Simulation summary

| compound | space group | case | method | remark | result |
|---|---|---|---|---|---|
| Au6 Ge5 In2 Sn3 Sr4 | Fmm2 | - | DFT-r2SCAN | doubtful: the k-mesh, or the interpolation on it, may be too coarse | cell parameter a 8.910 Å; b-axis length 9.041 Å; lattice constant c 23.30 Å |
| Ba8 P1 Pd3 | R-3m | - | DFT-r2SCAN | - | cell parameter a 9.318 Å; lattice constant c 22.92 Å |
| orthorhombic Cu3AsS4 | - | In_Cu defect (site 2 of 2), 1-in-12 replacement | DFT-PBEsol | - | cell parameter a 7.476 Å; b-axis length 6.411 Å; lattice constant c 6.160 Å; average nearest-neighbor distance at the 4-coordinate dopant site 2.471 Å; relative variation of the volume per atom 4.247 % |
| Ge1 Si4 | I4_1/a | P_Ge defect, 1-in-8 replacement | DFT-r2SCAN | - | cell parameter a 8.647 Å; lattice constant c 5.462 Å; average nearest-neighbor distance at the 4-coordinate dopant site 2.350 Å; relative variation of the volume per atom -0.912 % |
| SnSb2Te4 | R-3m | Re substituting for Sb, 1 in 8 | r2SCAN+rVV10 | - | cell parameter a 4.323 Å; lattice constant c 40.94 Å; average nearest-neighbor distance at the 6-coordinate dopant site 2.727 Å; relative variation of the volume per atom -3.166 % |
| Ag2 Ni1 O2 | R-3m | N_O defect, with 7.14% nitrogen | DFT-PBEsol | - | cell parameter a 2.857 Å; lattice constant c 24.83 Å; average nearest-neighbor distance at the 3-coordinate dopant site 1.885 Å; relative variation of the volume per atom -0.152 % |
| Al2 Mg1 O6 Ti1 | R3 | H_O defect (site 1 of 2), 1-in-24 replacement | DFT-HSE06 | - | cell parameter a 4.916 Å; lattice constant c 13.24 Å; average nearest-neighbor distance at the 4-coordinate dopant site 2.076 Å; relative variation of the volume per atom 0.433 % |
| Cl6 Li1 Na2 Tl1 | R3 | - | DFT-HSE06 | - | cell parameter a 6.707 Å; lattice constant c 20.33 Å |